Relaxed structures from a DFT study of Cd on Sn's site in SnO2 (P42/mnm)

They can include metastable forms and reference structures, such as a clean host or a free molecule. Learned potentials proposed many of the starting structures, and made any amorphous part.

A periodic cell (CdO80Sn39, charge -2), relaxed in HSE06:
120
Lattice="9.5191 -4.7596 -6.4013 -4.7596 -9.5191 6.4013 -9.5191 4.7596 -6.4013" pbc="T T T"
O 0.973 -0.976 -11.039
O 1.5 -3.354 -9.576
O -1.483 -1.473 -9.588
Sn 0 0 -9.608
O -3.361 1.494 -9.577
O -3.834 -5.66 -8.014
O -0.911 -3.824 -8.005
O 3.833 -3.843 -7.987
Sn -2.387 -2.38 -8.006
Sn 2.384 -2.374 -8.002
O -3.855 -0.922 -7.998
O 0.925 -0.923 -7.982
O -5.705 0.917 -7.995
O -3.202 -7.972 -6.401
O -1.412 -6.168 -6.401
O 3.303 -6.219 -6.401
Sn -4.76 -4.776 -6.401
Sn 4.777 -4.764 -6.401
Sn 0.013 -4.743 -6.401
O -3.306 -3.304 -6.401
O 1.467 -3.299 -6.401
O 6.212 -3.295 -6.401
O -6.221 -1.459 -6.401
O -1.47 -1.459 -6.401
Sn -4.773 0.007 -6.401
Sn 0 0 -6.401
O -8.058 1.453 -6.401
O -3.314 1.458 -6.401
O -0.894 -8.59 -4.784
O 3.826 -8.597 -4.802
Sn -7.124 -7.155 -4.788
Sn -2.368 -7.131 -4.809
Sn 2.38 -7.139 -4.803
Sn 7.128 -7.148 -4.809
O -3.834 -5.66 -4.788
O 0.934 -5.682 -4.802
O 5.653 -5.689 -4.784
O -5.682 -3.831 -4.806
O -0.911 -3.824 -4.798
O 3.833 -3.843 -4.815
Sn -7.139 -2.38 -4.802
Sn -2.387 -2.38 -4.797
Sn 2.384 -2.374 -4.801
O -8.596 -0.929 -4.806
O -3.855 -0.922 -4.804
O 0.925 -0.924 -4.821
O -5.705 0.917 -4.808
Sn -7.154 2.396 -4.788
O -5.733 -8.543 -4.638
O -1.399 -11.013 -3.176
Sn 0.016 -9.533 -3.199
Sn 4.749 -9.52 -3.204
O 1.463 -8.061 -3.198
O 6.203 -8.068 -3.204
O -3.277 -8.047 -3.187
O -6.26 -6.165 -3.175
O -1.443 -6.211 -3.204
O 3.297 -6.217 -3.198
Sn -9.503 -4.773 -3.203
Sn -4.77 -4.761 -3.197
Sn 0.011 -4.759 -3.204
Sn 4.743 -4.746 -3.199
O 1.5 -3.354 -3.226
O -8.056 -3.302 -3.203
O -3.316 -3.309 -3.197
O -10.962 -1.451 -3.197
O -6.222 -1.458 -3.203
O -1.483 -1.473 -3.215
Sn -9.508 0.001 -3.197
Sn -4.776 0.013 -3.203
Sn 0 0 -3.195
O -3.361 1.494 -3.225
O 0.973 -0.976 -1.764
Sn 2.395 -11.915 -1.613
O 0.945 -10.436 -1.594
O -5.685 -8.596 -1.581
O -0.904 -8.597 -1.597
O 3.837 -8.59 -1.595
Sn -7.144 -7.145 -1.6
Sn -2.372 -7.139 -1.604
Sn 2.38 -7.139 -1.599
O -8.592 -5.676 -1.586
O -3.849 -5.695 -1.604
O 0.923 -5.689 -1.595
O -0.926 -3.859 -1.613
O -10.413 -3.83 -1.617
O -5.693 -3.837 -1.599
Sn -11.887 -2.372 -1.592
Sn -7.139 -2.38 -1.598
Sn -2.391 -2.388 -1.592
Sn 2.365 -2.364 -1.613
O -8.585 -0.922 -1.599
O -3.866 -0.929 -1.617
O -1.446 -10.977 0
O 3.299 -10.972 0
Sn 0.014 -9.526 0
O -3.289 -8.06 0
O 1.461 -8.06 0
O -10.971 -6.224 0
O -6.226 -6.221 0
O -1.454 -6.215 0
Sn -9.536 -4.755 0
Sn -4.773 -4.776 0
Sn 0 -4.744 0
O -3.347 -3.351 0
O -8.063 -3.3 0
O -1.557 -1.547 0
Cd 0 0 0
O 0.945 -10.436 1.594
O -5.684 -8.596 1.581
O -0.904 -8.597 1.597
Sn -7.144 -7.145 1.6
Sn -2.372 -7.139 1.604
O -8.592 -5.676 1.586
O -3.849 -5.695 1.604
O -0.925 -3.859 1.613
O -1.399 -11.013 3.176
O -3.277 -8.047 3.187
O -6.26 -6.165 3.175
O -5.733 -8.543 4.637

A periodic cell (CdO80Sn39, net moment 2 μB), relaxed in HSE06:
120
Lattice="9.5191 -4.7596 -6.4013 -4.7596 -9.5191 6.4013 -9.5191 4.7596 -6.4013" pbc="T T T"
O 0.948 -0.943 -11.118
O 1.47 -3.311 -9.598
O -1.461 -1.465 -9.592
Sn 0 0 -9.58
O -3.313 1.465 -9.598
O -3.838 -5.677 -8.006
O -0.918 -3.84 -8.001
O 3.842 -3.841 -8
Sn -2.379 -2.385 -7.998
Sn 2.386 -2.381 -8
O -3.837 -0.926 -8.002
O 0.926 -0.925 -7.99
O -5.677 0.915 -7.999
O -3.263 -8.016 -6.401
O -1.454 -6.212 -6.401
O 3.303 -6.219 -6.401
Sn -4.76 -4.766 -6.401
Sn 0.006 -4.757 -6.401
Sn 4.765 -4.766 -6.401
O -3.302 -3.306 -6.401
O 1.465 -3.304 -6.401
O 6.217 -3.301 -6.401
O -6.215 -1.461 -6.401
O -1.458 -1.461 -6.401
Sn -4.753 -0.009 -6.401
Sn 0 0 -6.401
O -8.058 1.46 -6.401
O -3.306 1.458 -6.401
O -0.918 -8.592 -4.797
O 3.836 -8.596 -4.802
Sn -7.154 -7.129 -4.801
Sn -2.374 -7.13 -4.788
Sn 2.38 -7.139 -4.801
Sn 7.134 -7.149 -4.788
O -3.838 -5.677 -4.796
O 0.923 -5.682 -4.801
O 5.678 -5.687 -4.797
O -5.685 -3.841 -4.803
O -0.918 -3.84 -4.802
O 3.842 -3.841 -4.803
Sn -7.139 -2.38 -4.802
Sn -2.379 -2.385 -4.804
Sn 2.386 -2.381 -4.803
O -8.593 -0.919 -4.803
O -3.837 -0.926 -4.8
O 0.926 -0.925 -4.812
O -5.677 0.914 -4.804
Sn -7.125 2.369 -4.802
O -5.707 -8.576 -4.717
O -1.445 -10.985 -3.197
Sn 0 -9.515 -3.201
Sn 4.754 -9.52 -3.2
O -3.298 -8.054 -3.191
O 1.459 -8.06 -3.2
O 6.213 -8.066 -3.195
O -6.23 -6.209 -3.197
O -1.453 -6.213 -3.195
O 3.301 -6.219 -3.2
Sn -9.519 -4.755 -3.2
Sn -4.765 -4.76 -3.201
Sn 0.006 -4.759 -3.2
Sn 4.76 -4.764 -3.201
O -8.06 -3.301 -3.201
O -3.306 -3.307 -3.206
O 1.47 -3.311 -3.205
O -10.972 -1.453 -3.206
O -6.218 -1.46 -3.201
O -1.461 -1.465 -3.211
Sn -9.513 0 -3.201
Sn -4.759 -0.005 -3.2
Sn 0 0 -3.223
O -3.314 1.465 -3.204
O 0.948 -0.944 -1.685
Sn 2.365 -11.888 -1.6
O 0.918 -10.433 -1.598
O -5.686 -8.595 -1.589
O -0.923 -8.593 -1.601
O 3.834 -8.6 -1.598
Sn -7.146 -7.138 -1.599
Sn -2.381 -7.135 -1.597
Sn 2.38 -7.14 -1.599
O -8.601 -5.679 -1.598
O -3.841 -5.679 -1.6
O 0.926 -5.679 -1.598
O -10.437 -3.832 -1.604
O -5.683 -3.837 -1.6
O -0.922 -3.843 -1.605
Sn -11.893 -2.37 -1.613
Sn -7.139 -2.38 -1.6
Sn -2.385 -2.389 -1.613
Sn 2.394 -2.391 -1.6
O -8.596 -0.923 -1.6
O -3.841 -0.928 -1.604
O -1.453 -10.977 0
O 3.298 -10.98 0
Sn -0.006 -9.51 0
O -3.302 -8.059 0
O 1.456 -8.059 0
O -10.976 -6.218 0
O -6.224 -6.215 0
O -1.457 -6.214 0
Sn -9.525 -4.754 0
Sn -4.766 -4.763 0
Sn 0 -4.754 0
O -8.062 -3.301 0
O -3.305 -3.307 0
O -1.497 -1.504 0
Cd 0 0 0
O 0.917 -10.434 1.598
O -5.686 -8.595 1.589
O -0.923 -8.593 1.601
Sn -7.146 -7.138 1.599
Sn -2.381 -7.135 1.597
O -8.601 -5.679 1.598
O -3.841 -5.679 1.6
O -0.922 -3.843 1.605
O -1.446 -10.984 3.197
O -3.298 -8.054 3.191
O -6.23 -6.209 3.197
O -5.707 -8.576 4.716

A periodic cell (CdO80Sn39, charge +1, net moment 3 μB), relaxed in HSE06:
120
Lattice="9.5191 -4.7596 -6.4013 -4.7596 -9.5191 6.4013 -9.5191 4.7596 -6.4013" pbc="T T T"
O 0.947 -0.932 -11.12
O 1.479 -3.309 -9.597
O -1.451 -1.446 -9.613
O -3.319 1.47 -9.61
Sn 0.074 -0.073 -9.52
O -3.85 -5.671 -8.005
O -0.901 -3.834 -8.005
O 3.863 -3.844 -7.995
Sn -2.364 -2.397 -8
Sn 2.416 -2.405 -7.992
O -3.804 -0.943 -8.007
O -5.62 0.851 -8
O 0.96 -0.954 -7.947
O -3.28 -8.004 -6.396
O -1.453 -6.194 -6.4
O 3.307 -6.219 -6.396
Sn -4.757 -4.76 -6.395
Sn 0.02 -4.757 -6.4
Sn 4.77 -4.771 -6.396
O -3.291 -3.31 -6.396
O 1.483 -3.314 -6.391
O 6.238 -3.305 -6.376
O -6.199 -1.471 -6.4
O -1.447 -1.466 -6.4
Sn -4.712 -0.048 -6.388
O -8.065 1.48 -6.424
O -3.307 1.457 -6.41
O -0.925 -8.596 -4.799
O 3.833 -8.598 -4.802
Sn 7.149 -7.174 -4.8
Sn -2.363 -7.124 -4.797
Sn 2.376 -7.144 -4.802
Sn -7.259 -7.019 -4.79
O -3.845 -5.682 -4.792
O 0.92 -5.694 -4.799
O 5.713 -5.695 -4.811
O -5.693 -3.842 -4.803
O -0.897 -3.838 -4.796
O 3.862 -3.838 -4.794
Sn -7.14 -2.375 -4.802
Sn -2.356 -2.397 -4.801
Sn 2.383 -2.375 -4.797
O -8.587 -0.913 -4.81
O -3.805 -0.933 -4.783
O 0.913 -0.908 -4.806
O -5.667 0.909 -4.815
Sn -7.123 2.37 -4.804
O -5.77 -8.513 -4.592
O -1.445 -10.986 -3.196
Sn -0.002 -9.514 -3.199
Sn 4.746 -9.512 -3.199
O 1.457 -8.062 -3.197
O 6.226 -8.069 -3.199
O -3.333 -8.048 -3.21
O -6.25 -6.188 -3.204
O -1.462 -6.214 -3.194
O 3.315 -6.234 -3.203
Sn 0.011 -4.77 -3.199
Sn 4.792 -4.805 -3.218
Sn -9.548 -4.712 -3.182
Sn -4.766 -4.749 -3.203
O -8.07 -3.285 -3.198
O -3.293 -3.305 -3.207
O 1.5 -3.338 -3.199
O -6.212 -1.457 -3.203
O -1.424 -1.469 -3.191
O -10.981 -1.449 -3.202
Sn -9.502 -0.006 -3.201
Sn -4.753 -0.005 -3.201
O -3.309 1.467 -3.204
O 1.044 -0.978 -1.812
Sn 2.369 -11.889 -1.596
O 0.91 -10.429 -1.584
O -5.67 -8.612 -1.596
O -0.951 -8.586 -1.618
O 3.831 -8.605 -1.592
Sn -7.14 -7.145 -1.604
Sn -2.4 -7.122 -1.601
Sn 2.385 -7.143 -1.598
O -8.615 -5.679 -1.608
O -3.857 -5.68 -1.604
O 0.937 -5.677 -1.597
O -10.466 -3.823 -1.589
O -5.676 -3.826 -1.603
O -0.91 -3.835 -1.61
Sn 2.498 -2.503 -1.609
Sn -7.132 -2.375 -1.599
Sn -2.391 -2.394 -1.606
Sn -11.905 -2.345 -1.6
O -8.588 -0.92 -1.599
O -3.83 -0.923 -1.601
O -1.449 -10.976 0.01
O 3.303 -10.994 0.024
Sn -4.758 -9.519 0
Sn -0.044 -9.471 -0.012
O -3.308 -8.052 -0.001
O 1.443 -8.048 0
O -10.987 -6.221 -0.022
O -6.238 -6.206 -0.01
O -1.465 -6.209 -0.005
Cd -14.273 -4.759 -0.001
Sn -9.526 -4.75 -0.004
Sn -4.775 -4.762 -0.001
Sn 0 -4.76 -0.006
O -8.062 -3.301 -0.005
O -3.3 -3.322 -0.001
O -1.471 -1.51 -0.005
O -5.715 -8.565 1.547
O 0.861 -10.371 1.601
O -0.951 -8.575 1.606
Sn -7.171 -7.114 1.592
Sn -2.392 -7.121 1.599
O -8.617 -5.674 1.595
O -3.854 -5.683 1.604
O -0.906 -3.848 1.604
Sn -4.829 -9.448 3.12
O -1.447 -10.981 3.213
O -3.304 -8.071 3.211
O -6.233 -6.21 3.197
O -5.701 -8.588 4.719

A periodic cell (CdO80Sn39, net moment 2 μB), relaxed in HSE06:
120
Lattice="9.5191 -4.7596 -6.4013 -4.7596 -9.5191 6.4013 -9.5191 4.7596 -6.4013" pbc="T T T"
O 0.974 -0.97 -11.067
O 1.504 -3.344 -9.577
O -1.466 -1.446 -9.616
O -3.326 1.47 -9.616
Sn 0.095 -0.098 -9.531
O -3.851 -5.658 -8.014
O -0.892 -3.821 -8.009
O 3.861 -3.848 -7.985
Sn -2.366 -2.395 -8.008
Sn 2.422 -2.408 -7.986
O -3.813 -0.942 -8.008
O -5.629 0.853 -8.002
O 0.966 -0.961 -7.934
O -3.235 -7.971 -6.4
O -1.421 -6.161 -6.4
O 3.306 -6.22 -6.397
Sn -4.755 -4.762 -6.399
Sn 4.774 -4.773 -6.395
Sn 0.026 -4.747 -6.398
O -3.292 -3.306 -6.398
O 1.485 -3.308 -6.383
O 6.234 -3.304 -6.381
O -6.201 -1.472 -6.403
O -1.453 -1.464 -6.402
Sn -4.72 -0.044 -6.39
Sn 0.001 0 -6.402
O -8.063 1.472 -6.422
O -3.312 1.455 -6.421
O -0.911 -8.596 -4.793
O 3.823 -8.6 -4.806
Sn 7.143 -7.181 -4.82
Sn -2.359 -7.125 -4.816
Sn 2.374 -7.145 -4.803
Sn -7.252 -7.029 -4.802
O -3.841 -5.669 -4.792
O 0.933 -5.684 -4.793
O 5.693 -5.7 -4.807
O -5.694 -3.839 -4.807
O -0.89 -3.825 -4.791
O 3.853 -3.835 -4.795
Sn -7.14 -2.375 -4.804
Sn -2.357 -2.394 -4.795
Sn 2.377 -2.366 -4.788
O -8.588 -0.92 -4.812
O -3.812 -0.931 -4.786
O 0.905 -0.9 -4.798
O -5.682 0.906 -4.823
Sn -7.137 2.379 -4.787
O -5.755 -8.511 -4.586
O -1.411 -11.01 -3.177
Sn 0.004 -9.524 -3.199
Sn 4.74 -9.511 -3.206
O 1.455 -8.063 -3.197
O 6.219 -8.07 -3.207
O -3.328 -8.046 -3.213
O -6.25 -6.193 -3.213
O -1.46 -6.216 -3.202
O 3.311 -6.234 -3.202
Sn 0.008 -4.77 -3.198
Sn 4.784 -4.802 -3.219
Sn -9.543 -4.717 -3.184
Sn -4.765 -4.75 -3.206
O -8.069 -3.285 -3.202
O -3.298 -3.304 -3.202
O 1.497 -3.335 -3.192
O -6.213 -1.457 -3.206
O -1.431 -1.473 -3.191
O -10.978 -1.45 -3.196
Sn -9.498 -0.009 -3.198
Sn -4.762 0.004 -3.204
O -3.347 1.49 -3.226
O 1.027 -0.981 -1.819
Sn 2.38 -11.899 -1.616
O 0.922 -10.428 -1.58
O -5.664 -8.621 -1.606
O -0.946 -8.589 -1.617
O 3.83 -8.599 -1.592
Sn -7.136 -7.156 -1.616
Sn -2.401 -7.126 -1.608
Sn 2.382 -7.145 -1.6
O -8.609 -5.683 -1.609
O -3.867 -5.694 -1.612
O 0.936 -5.681 -1.596
O -10.45 -3.819 -1.596
O -5.692 -3.838 -1.612
O -0.917 -3.849 -1.612
Sn 2.489 -2.494 -1.601
Sn -7.133 -2.376 -1.6
Sn -2.399 -2.394 -1.588
Sn -11.901 -2.339 -1.583
O -8.58 -0.92 -1.597
O -3.847 -0.924 -1.61
O -1.447 -10.975 0.018
O 3.299 -10.987 0.019
Sn -0.038 -9.476 -0.013
O -3.305 -8.056 -0.002
O 1.443 -8.049 -0.001
O -10.987 -6.222 -0.021
O -6.243 -6.213 -0.021
O -1.467 -6.214 -0.006
Sn -4.784 -4.773 -0.005
Sn -0.004 -4.758 -0.005
Sn -9.532 -4.748 -0.008
O -3.336 -3.357 -0.004
O -8.064 -3.3 -0.006
O -1.52 -1.546 -0.003
Cd 0.002 -0.001 -0.002
O -5.724 -8.559 1.53
O 0.868 -10.375 1.6
O -0.945 -8.577 1.605
Sn -7.179 -7.112 1.583
Sn -2.393 -7.124 1.604
O -8.617 -5.671 1.582
O -3.866 -5.698 1.605
O -0.908 -3.861 1.611
Sn -4.854 -9.423 3.127
O -1.441 -10.985 3.216
O -3.293 -8.074 3.211
O -6.261 -6.176 3.174
O -5.733 -8.552 4.664

A periodic cell (CdO80Sn39, charge +1, net moment 3 μB), relaxed in HSE06:
120
Lattice="9.5191 -4.7596 -6.4013 -4.7596 -9.5191 6.4013 -9.5191 4.7596 -6.4013" pbc="T T T"
O 0.949 -0.944 -11.118
O 1.471 -3.31 -9.599
O -1.46 -1.465 -9.594
Sn 0 0 -9.579
O -3.312 1.463 -9.6
O -3.837 -5.677 -8.007
O -0.918 -3.84 -8.002
O 3.843 -3.84 -8.001
Sn -2.378 -2.386 -7.999
Sn 2.387 -2.381 -8.001
O -3.835 -0.927 -8.004
O 0.927 -0.925 -7.991
O -5.675 0.914 -8
O -3.264 -8.015 -6.402
O -1.453 -6.212 -6.402
O 3.303 -6.219 -6.402
Sn -4.76 -4.765 -6.402
Sn 0.008 -4.756 -6.402
Sn 4.765 -4.766 -6.402
O -3.302 -3.306 -6.402
O 1.466 -3.304 -6.402
O 6.218 -3.303 -6.402
O -6.214 -1.461 -6.402
O -1.457 -1.461 -6.402
Sn -4.751 -0.011 -6.402
Sn 0 0 -6.402
O -8.058 1.461 -6.402
O -3.306 1.457 -6.402
O -0.918 -8.591 -4.799
O 3.836 -8.597 -4.802
Sn 7.133 -7.151 -4.789
Sn -7.156 -7.127 -4.803
Sn -2.372 -7.128 -4.789
Sn 2.38 -7.14 -4.802
O -3.837 -5.677 -4.797
O 0.924 -5.682 -4.802
O 5.679 -5.689 -4.799
O -5.686 -3.842 -4.804
O -0.918 -3.84 -4.802
O 3.843 -3.84 -4.803
Sn -7.139 -2.38 -4.803
Sn -2.378 -2.385 -4.806
Sn 2.387 -2.381 -4.804
O -8.592 -0.918 -4.804
O -3.835 -0.927 -4.8
O 0.927 -0.925 -4.813
O -5.675 0.914 -4.804
Sn -7.122 2.367 -4.803
O -5.708 -8.576 -4.717
O -1.446 -10.983 -3.199
Sn 0 -9.513 -3.202
Sn 4.754 -9.52 -3.201
O -3.299 -8.054 -3.193
O 1.458 -8.06 -3.201
O 6.213 -8.067 -3.196
O -6.229 -6.21 -3.198
O -1.453 -6.212 -3.196
O 3.302 -6.219 -3.201
Sn -9.52 -4.754 -3.201
Sn -4.765 -4.76 -3.202
Sn 0.007 -4.76 -3.201
Sn 4.761 -4.766 -3.202
O -8.061 -3.3 -3.202
O -3.306 -3.307 -3.208
O 1.47 -3.31 -3.205
O -10.972 -1.453 -3.208
O -6.217 -1.46 -3.202
O -1.46 -1.465 -3.21
Sn -9.512 0 -3.202
Sn -4.759 -0.006 -3.201
Sn 0.001 0 -3.226
O -3.312 1.463 -3.204
O 0.949 -0.944 -1.686
Sn 2.363 -11.886 -1.6
O 0.916 -10.433 -1.599
O -5.686 -8.595 -1.59
O -0.924 -8.593 -1.603
O 3.833 -8.601 -1.599
Sn -7.146 -7.139 -1.599
Sn -2.381 -7.134 -1.597
Sn 2.38 -7.14 -1.6
O -8.602 -5.68 -1.6
O -3.841 -5.68 -1.601
O 0.927 -5.678 -1.599
O -10.438 -3.831 -1.604
O -5.683 -3.838 -1.601
O -0.922 -3.843 -1.606
Sn -11.891 -2.369 -1.615
Sn -7.139 -2.38 -1.601
Sn -2.386 -2.391 -1.614
Sn 2.397 -2.393 -1.6
O -8.595 -0.923 -1.601
O -3.84 -0.929 -1.605
O -1.453 -10.977 -0.001
O 3.299 -10.98 -0.001
Sn -0.007 -9.508 -0.001
O -3.302 -8.059 -0.001
O 1.455 -8.058 -0.001
O -10.976 -6.217 -0.001
O -6.225 -6.216 -0.001
O -1.456 -6.214 -0.001
Sn -9.524 -4.754 -0.001
Sn -4.767 -4.764 -0.001
Sn 0.001 -4.755 -0.001
O -8.061 -3.301 -0.001
O -3.305 -3.308 -0.001
O -1.496 -1.504 -0.001
Cd 0.001 -0.001 -0.001
O 0.916 -10.434 1.597
O -5.686 -8.595 1.588
O -0.924 -8.593 1.601
Sn -7.146 -7.139 1.598
Sn -2.381 -7.134 1.596
O -8.602 -5.68 1.598
O -3.841 -5.68 1.599
O -0.922 -3.843 1.604
O -1.447 -10.983 3.197
O -3.299 -8.055 3.191
O -6.229 -6.21 3.196
O -5.707 -8.576 4.715

A periodic cell (CdO80Sn39, charge -1, net moment 1 μB), relaxed in HSE06:
120
Lattice="9.5191 -4.7596 -6.4013 -4.7596 -9.5191 6.4013 -9.5191 4.7596 -6.4013" pbc="T T T"
O 0.977 -0.978 -11.06
O 1.497 -3.35 -9.573
O -1.474 -1.466 -9.592
Sn 0.029 -0.03 -9.594
O -3.316 1.465 -9.604
O -3.838 -5.667 -8.014
O -0.913 -3.832 -8.002
O 3.84 -3.846 -7.988
Sn -2.382 -2.383 -8.004
Sn 2.392 -2.386 -7.992
O -3.846 -0.925 -8.002
O 0.935 -0.934 -7.973
O -5.685 0.919 -8.002
O -3.234 -7.996 -6.403
O -1.431 -6.19 -6.401
O 3.303 -6.219 -6.401
Sn -4.759 -4.77 -6.405
Sn 0.009 -4.751 -6.399
Sn 4.771 -4.765 -6.4
O -3.303 -3.304 -6.402
O 1.465 -3.302 -6.391
O 6.215 -3.298 -6.405
O -6.218 -1.46 -6.404
O -1.464 -1.46 -6.403
Sn -4.763 -0.001 -6.403
Sn 0 0 -6.402
O -8.058 1.455 -6.398
O -3.309 1.458 -6.413
O -0.906 -8.594 -4.791
O 3.833 -8.593 -4.808
Sn -7.14 -7.14 -4.812
Sn -2.371 -7.136 -4.803
Sn 2.379 -7.14 -4.803
Sn 7.135 -7.149 -4.803
O -3.833 -5.668 -4.797
O 0.932 -5.677 -4.797
O 5.666 -5.69 -4.793
O -5.683 -3.837 -4.806
O -0.915 -3.832 -4.798
O 3.835 -3.837 -4.803
Sn -7.137 -2.379 -4.803
Sn -2.382 -2.381 -4.801
Sn 2.378 -2.372 -4.793
O -8.595 -0.927 -4.805
O -3.845 -0.923 -4.804
O 0.917 -0.915 -4.802
O -5.695 0.913 -4.81
Sn -7.142 2.384 -4.781
O -5.699 -8.579 -4.71
O -1.406 -11.011 -3.173
Sn 0.009 -9.527 -3.199
Sn 4.749 -9.518 -3.207
O 1.46 -8.061 -3.2
O 6.209 -8.066 -3.203
O -3.291 -8.05 -3.19
O -6.229 -6.207 -3.204
O -1.449 -6.214 -3.201
O 3.299 -6.219 -3.2
Sn -9.513 -4.76 -3.201
Sn -4.762 -4.761 -3.204
Sn 0.004 -4.759 -3.199
Sn 4.754 -4.759 -3.202
O -8.057 -3.301 -3.203
O -3.309 -3.306 -3.202
O 1.47 -3.312 -3.199
O -10.968 -1.453 -3.2
O -6.219 -1.458 -3.203
O -1.468 -1.47 -3.213
Sn -9.508 -0.002 -3.196
Sn -4.768 0.008 -3.204
O -3.353 1.492 -3.23
O 0.94 -0.941 -1.693
Sn 2.384 -11.904 -1.622
O 0.936 -10.433 -1.593
O -5.675 -8.604 -1.601
O -0.914 -8.596 -1.599
O 3.837 -8.593 -1.599
Sn -7.137 -7.148 -1.61
Sn -2.377 -7.138 -1.602
Sn 2.379 -7.141 -1.6
O -8.594 -5.683 -1.601
O -3.844 -5.688 -1.605
O 0.925 -5.683 -1.597
O -0.926 -3.851 -1.606
O -10.425 -3.83 -1.61
O -5.691 -3.843 -1.607
Sn -11.894 -2.37 -1.6
Sn -7.138 -2.38 -1.6
Sn -2.387 -2.384 -1.6
Sn 2.382 -2.38 -1.591
O -8.592 -0.927 -1.595
O -3.853 -0.926 -1.613
O -1.45 -10.978 0.01
O 3.299 -10.975 -0.005
Sn 0.004 -9.519 0
O -3.295 -8.06 0
O 1.459 -8.06 0.001
O -10.973 -6.221 0.002
O -6.224 -6.218 -0.012
O -1.455 -6.216 -0.001
Sn -9.53 -4.755 -0.003
Sn -4.768 -4.769 -0.004
Sn 0 -4.75 0.001
O -8.062 -3.301 -0.002
O -3.327 -3.33 -0.002
O -1.525 -1.524 0
Cd 0 0 -0.001
O 0.927 -10.438 1.599
O -5.694 -8.586 1.57
O -0.913 -8.595 1.599
Sn -7.151 -7.134 1.589
Sn -2.376 -7.137 1.601
O -8.599 -5.673 1.585
O -3.845 -5.688 1.599
O -0.921 -3.852 1.611
O -1.443 -10.985 3.201
Sn -4.788 -9.49 3.191
O -3.285 -8.054 3.189
O -6.256 -6.17 3.17
O -5.736 -8.542 4.657

A periodic cell (CdO80Sn39, charge -1, net moment 1 μB), relaxed in HSE06:
120
Lattice="9.5191 -4.7596 -6.4013 -4.7596 -9.5191 6.4013 -9.5191 4.7596 -6.4013" pbc="T T T"
O 0.977 -0.977 -11.06
O 1.497 -3.35 -9.573
O -1.474 -1.466 -9.592
Sn 0.029 -0.029 -9.594
O -3.316 1.465 -9.604
O -3.838 -5.667 -8.014
O -0.913 -3.832 -8.002
O 3.84 -3.846 -7.988
Sn -2.382 -2.383 -8.004
Sn 2.392 -2.386 -7.992
O -3.846 -0.925 -8.002
O 0.935 -0.933 -7.973
O -5.686 0.919 -8.002
O -3.234 -7.996 -6.403
O -1.431 -6.19 -6.401
O 3.303 -6.219 -6.402
Sn -4.759 -4.77 -6.405
Sn 0.009 -4.751 -6.399
Sn 4.771 -4.765 -6.4
O -3.303 -3.304 -6.403
O 1.465 -3.302 -6.391
O 6.214 -3.298 -6.405
O -6.218 -1.46 -6.404
O -1.464 -1.46 -6.403
Sn -4.763 -0.001 -6.403
Sn 0 0 -6.402
O -8.058 1.455 -6.398
O -3.309 1.458 -6.413
O -0.906 -8.594 -4.791
O 3.833 -8.593 -4.808
Sn -7.14 -7.14 -4.812
Sn -2.371 -7.136 -4.803
Sn 2.379 -7.14 -4.803
Sn 7.135 -7.149 -4.803
O -3.833 -5.668 -4.797
O 0.932 -5.677 -4.797
O 5.666 -5.69 -4.793
O -5.684 -3.837 -4.806
O -0.915 -3.832 -4.798
O 3.835 -3.837 -4.803
Sn -7.138 -2.379 -4.803
Sn -2.382 -2.381 -4.801
Sn 2.378 -2.372 -4.793
O -8.595 -0.927 -4.805
O -3.845 -0.923 -4.804
O 0.917 -0.915 -4.802
O -5.695 0.913 -4.81
Sn -7.142 2.384 -4.781
O -5.7 -8.579 -4.71
O -1.406 -11.011 -3.173
Sn 0.009 -9.527 -3.199
Sn 4.749 -9.518 -3.207
O 1.46 -8.061 -3.2
O 6.209 -8.066 -3.203
O -3.291 -8.05 -3.19
O -6.229 -6.207 -3.204
O -1.449 -6.214 -3.201
O 3.299 -6.219 -3.2
Sn -9.513 -4.76 -3.201
Sn -4.763 -4.761 -3.204
Sn 0.004 -4.758 -3.2
Sn 4.754 -4.759 -3.202
O -8.057 -3.301 -3.203
O -3.309 -3.306 -3.202
O 1.47 -3.312 -3.2
O -10.968 -1.453 -3.2
O -6.219 -1.458 -3.203
O -1.468 -1.47 -3.213
Sn -9.508 -0.002 -3.196
Sn -4.768 0.008 -3.204
O -3.353 1.492 -3.23
O 0.941 -0.941 -1.693
Sn 2.383 -11.904 -1.622
O 0.936 -10.433 -1.593
O -5.675 -8.604 -1.602
O -0.914 -8.596 -1.599
O 3.836 -8.593 -1.599
Sn -7.137 -7.148 -1.61
Sn -2.377 -7.138 -1.602
Sn 2.379 -7.141 -1.6
O -8.594 -5.682 -1.6
O -3.844 -5.688 -1.605
O 0.925 -5.683 -1.597
O -0.926 -3.851 -1.606
O -10.425 -3.83 -1.61
O -5.691 -3.843 -1.607
Sn -11.894 -2.37 -1.6
Sn -7.138 -2.38 -1.6
Sn -2.388 -2.384 -1.601
Sn 2.382 -2.38 -1.591
O -8.592 -0.927 -1.595
O -3.853 -0.926 -1.613
O -1.45 -10.978 0.01
O 3.299 -10.975 -0.005
Sn 0.004 -9.519 0
O -3.295 -8.06 0
O 1.459 -8.06 0.001
O -10.974 -6.221 0.002
O -6.224 -6.218 -0.012
O -1.455 -6.215 -0.001
Sn -9.53 -4.754 -0.003
Sn -4.768 -4.768 -0.004
Sn 0 -4.75 0.001
O -8.062 -3.3 -0.002
O -3.327 -3.329 -0.002
O -1.524 -1.524 0
Cd 0 0 -0.001
O 0.927 -10.438 1.599
O -5.694 -8.586 1.57
O -0.913 -8.595 1.599
Sn -7.151 -7.134 1.589
Sn -2.376 -7.136 1.601
O -8.599 -5.673 1.585
O -3.845 -5.688 1.599
O -0.921 -3.852 1.611
O -1.443 -10.985 3.201
Sn -4.788 -9.49 3.191
O -3.285 -8.054 3.189
O -6.256 -6.17 3.17
O -5.736 -8.542 4.656
